When trigonal WMoSeS3 (P3m1) is calculated with r2SCAN+D4, the me* is 0.52 m0.
When monoclinic LaCo2B2 (P21/c) is calculated with a learned potential, quasi-harmonic to first order, on a structure that the potential relaxed and DFT didn't, the orientationally averaged coefficient of linear thermal expansion α at 300 K from a machine-learned interatomic potential is 7.5 ppm/°C, the mean linear thermal expansion coefficient from 300 to 1000 K predicted by a machine-learning potential is 8.8 ppm/°C, the Grüneisen γ (300 K, ML potential) is 1.34 and the thermal pressure coefficient αK_T at 300 K (MLIP) is 3.47 MPa/K.
When trigonal Ti2Si2N5 (P-3m1) is calculated with r2SCAN+rVV10, the formation energy per atom is -1.52 eV atom⁻¹.
We ran DD-r2SCANH with spin-orbit coupling on monoclinic GaBO2Te (C2) and found that its excess of the smallest direct bandgap over the fundamental bandgap at the DD-r2SCANH level is 0.06 eV.
When tetragonal Li2Mg2Hg5Cd (P4/mmm) is calculated with r²SCAN, the formation energy per atom is -0.26 eV atom⁻¹.
We ran r²SCAN on orthorhombic BaZn2O3 (Cmc21) and found that its electronic dielectric constant is 3.99, its lowest zone-centre optical mode frequency is 63 cm-1, its maximum phonon frequency ω_max at Γ (with NAC) is 584 cm-1 and its average frequency of the IR-active modes is 170 cm-1.
When trigonal KCu2S2 (P-3m1) is calculated with rev-vdW-DF2, the formation energy per atom is -0.60 eV atom⁻¹.
When orthorhombic ScZr (Pmmn) is calculated with GGA-PBEsol, the PBEsol (∂P/∂T)_V at 300 K is 1.55 MPa/K.
When orthorhombic CaY2Se4 (Cmmm) is calculated with r2SCAN+rVV10, the average volume per atom is 27.1 Å³ per atom.
When hexagonal ZrIr3B4 (P63/m) is calculated with r2SCAN+rVV10, the formation energy per atom is -0.57 eV atom⁻¹.
When monoclinic Mg2Zn3Si4As9 (C2) is calculated with a learned potential, quasi-harmonic to first order, on a structure that the potential relaxed and DFT didn't, the orientationally averaged coefficient of linear thermal expansion α at 300 K from a machine-learned interatomic potential is 5.4 ppm/°C, the mean linear thermal expansion coefficient from 300 to 1000 K predicted by a machine-learning potential is 6.1 ppm/°C, the Grüneisen γ (300 K, ML potential) is 0.67 and the thermal pressure coefficient αK_T at 300 K (MLIP) is 1.12 MPa/K.
We ran self-consistent phonons (a learned potential corrected by r2SCAN+rVV10, on DFT's structure as the potential relaxed it when warm) on RbZnSb (P63/mmc) (temperature: 300) and found that its onset temperature of phonon stability (SCPH, ML potential corrected to r²SCAN) is 0.0 K.